compound	symmetry	method	result
Sc4Mg3Cu	P4/mmm	DFT (PBEsol)	shear modulus 29 GPa; Young's modulus 75 GPa
YAl₃O₆ (yttrium aluminum oxide)	C2/c	a search for hops corrected in HSE06 (with a learned potential, which alone relaxed some or all structures)	HSE06-calculated migration energy E_m for 3D diffusion of H_i 1.464 eV
tetrafluorobenzoquinone	P2₁/c	r2SCAN+rVV10	compression modulus 15 GPa
ordered Cd₀.₅Zn₀.₅GeSb₂	I4̄	HSE06 hybrid DFT	computed minimum direct band gap 0.33 eV; computed energy gap including spin-orbit interaction 0.11 eV